Simulation summary

1. aqueous [Fe(HCO3)(OH)(H2O)4]⁺, octahedral, sextet, ligand bound by 1 O, protonated at O; ligand, in any protonation state: carbonate: ωB97M-V/SMD//B3LYP-D4 with no outer waters intrinsic atomic orbital charge on Fe 1.90 e, intrinsic atomic orbital charge on the carbonate ligand -0.7 e, mean intrinsic atomic orbital charge per water ligand 0.09 e, intrinsic atomic orbital charge on the hydroxide ligand -0.57 e, intrinsic atomic orbital charge on the most positive H 0.443 e, spin population on Fe 4.30
2. [Fe(C₂H₃O₂)₂(H₂O)₄]⁺(aq), octahedral, sextet, ligand bound by 2 carboxyl O; ligand, in any protonation state: acetate: ωB97M-V/SMD//B3LYP-D4 with no outer waters intrinsic atomic orbital charge on Fe 1.95 e, mean intrinsic atomic orbital charge per acetate ligand -0.64 e, mean intrinsic atomic orbital charge per water ligand 0.08 e, intrinsic atomic orbital charge on the most positive H 0.447 e, spin population on Fe 4.36